Computed values

- surface reaction cyclo[C(O)CH2CH2CCHCH2CH2CH](ads) → cyclo[C(O)CCH2CH2CHCCH2CH2](ads) + H(ads) on Pt(111): harmonic transition-state theory on r2SCAN+rVV10//rev-vdW-DF2 (remark: the same calculation in rev-vdW-DF2 missed its lab check on barriers) log10 of the forward rate constant in s⁻¹ at 200 °C 9.5, log10 of the forward rate constant in s⁻¹ at 300 °C 10.1, log10 of the forward rate constant in s⁻¹ at 400 °C 10.6, common logarithm of the rate constant of the back reaction in s⁻¹ per site, at 300 °C and unit coverages 6.7
- Si(100)-(2×1), with one H on each dimer atom, O atom (in Cl2OV; bonded to V) of the adsorbed product of the step Si-H* + VOCl3 → Si-VOCl2* + HCl, coverage 0.85 per nm²: r2SCAN ΔSCF on r2SCAN+rVV10 geometries (remark: not checked against measurements; the product may have lower forms; less sure, as electrons probably drifted into a level that the hole pulls down) O 1s BE shift (reference: O attached to V in VOCl3 vapor) -3.15 eV, final-state effect on the O 1s core-electron binding energy shift from O bonded to V in gaseous VOCl3 -2.33 eV
- SiH3CH3 on Si-terminated Mo3Si(110) with a preadsorbed N(CH3)2 density of 3.7 × 10¹⁴ cm⁻², A = 1.35 nm²: rev-vdW-DF2 (remark: the layer rearranges into a higher form than its reference, and a lower one may exist; the search may have missed a lower arrangement of the layer) smallest bond length between Si of the adsorbate and Mo of the surface 2.64 Å, shortest bond from adsorbate Si to surface Si 2.72 Å, smallest bond length between H of the adsorbate and Mo of the surface 1.81 Å, d_C–H of the adsorbed species 1.10 Å, d_C–Si of the adsorbed species 1.90 Å, max. Si-H bond length (adsorbate) 1.72 Å
- O vacancy in the near-interface region of amorphous Al2O3 on a single MoS2 layer, 4.8 Å deep in the a-Al2O3 layer measured from interface 2, bonded to 3 Al: HSE06+D3(BJ) (remark: one site in one model; one charge is only metastable; a lower structure may be missing; this method missed its lab check) trap energy above the valence band of 1L MoS2, +2/+1 transition 3.05 eV, adiabatic (+2/+1) trap level below the monolayer MoS2 conduction band -0.93 eV, E_t − E_v (+2/+1), a-Al2O3 3.97 eV, trap level (+2/+1) below E_C of a-Al2O3 1.47 eV